Simulation summary

1. MgMnBi2S4Cl2 (space group C2/m, #12), neutral H interstitial, supercell of 30 atoms: HSE06 (remark: not the ground state) calculated largest energy gap near the Fermi level 1.919 eV, calculated energy of the lowest unoccupied state relative to the highest occupied state 1.919 eV, total spin magnetic moment of the cell 14 Bohr magnetons, max. atomic spin moment ms 4.544 Bohr magnetons